crystal & symmetry & functional & remark & result \\
\hline
BaAgAsS4 & I-4 & HSE06 & - & mean atomic volume 31.1 Å³/atom \\
ScAl$_{3}$O$_{6}$ & R$\bar{3}$, #148 & PBEsol & without LO-TO splitting & ω$_{max}$(Γ) 787 cm-1 \\
Mn$_{4}$TiSc & P4/mmm, #123 & PBEsol & - & mean atomic volume 12.8 Å³/atom \\
LiNaBi2Ti4O12 & Amm2 & r2SCAN & - & calculated minimum direct band gap 3.016 eV \\